Within r2SCAN+rVV10, Ga-doped, O-deficient tetragonal Hf0.5Zr0.5O2 (P42/nmc) with Ga on 6.25% of cation sites and compensating vacancies on 1.56% of O sites (in-plane lattice fixed to the polar phase's (111) plane at -2% biaxial strain, most stable orientation of this phase, one Hf15Zr15Ga2O63 special quasirandom structure) (remark: the tetragonal cell is distorted, and is tetragonal only on average) is found to have an average effective coordination number of Ga of 4.1, a mean bond distance of Ga to its bonded neighbours of 1.889 angstrom, an average effective coordination number of Hf of 6.3, a mean bond distance of Hf to its bonded neighbours of 2.117 angstrom, an average effective coordination number of Zr of 6.6 and a mean bond distance of Zr to its bonded neighbours of 2.144 angstrom.